Compound; Space group; System; Functional; Result
TiGeO4; Cmmm; temperature: 300, carriers: electrons, doping: 19; DFT (r2SCAN); "best-to-worst-axis S²σ ratio at 300 K from AMSET, at the electron concentration that maximizes the best-axis S²σ 1.9; peak n-type ZT at 300 K with an assumed lattice thermal conductivity 0.19; electron deformation potential 1.8 eV; ε_∞ (AMSET input) 5.4; static permittivity entered in the AMSET transport calculation 62.0"
PbF2; Fm-3m; temperature: 300, carriers: electrons, doping: 19; DFT (r2SCAN); "best-to-worst-axis S²σ ratio at 300 K from AMSET, at the electron concentration that maximizes the best-axis S²σ 1.0; peak n-type ZT at 300 K with an assumed lattice thermal conductivity 0.42; electron deformation potential 4.1 eV; ε_∞ (AMSET input) 3.2; static permittivity entered in the AMSET transport calculation 30.7; effective polar phonon frequency in energy units 41 meV"